Computed values

With PET-OMat-S (machine-learned potential), we obtain for ZrIrCuZn (space group I4̄m2) an elastic constant C11 of 143.9 GPa, an elastic constant C12 of 151.4 GPa, an elastic constant C13 of 154.1 GPa, an elastic constant C33 of 193.5 GPa and an elastic constant C44 of 62.90 GPa.
Calculations on Mg3PtCu2 (space group P4/mmm) with GGA-PBEsol (remark: doubtful: the cell is unstable against strain in DFT) yield an elastic constant C11 of 75.09 GPa, an elastic constant C12 of 106.7 GPa, an elastic constant C13 of 83.69 GPa, an elastic constant C33 of 106.8 GPa and an elastic constant C44 of 73.67 GPa.
Calculations on AlB3N3As (space group R3m) with PET-OMAD-S (machine-learned potential) yield an elastic constant C11 of 217.1 GPa, an elastic constant C12 of 252.6 GPa, an elastic constant C13 of 116.6 GPa, an elastic constant C33 of 514.9 GPa and an elastic constant C44 of 84.35 GPa.
With PET-OMAD-S (machine-learned potential), we obtain for VNbC (space group R3m) (remark: doubtful: the cell is unstable against strain in DFT) an elastic constant C11 of 324.8 GPa, an elastic constant C12 of 140.0 GPa, an elastic constant C13 of 138.0 GPa, an elastic constant C33 of 268.6 GPa and an elastic constant C44 of -10.69 GPa.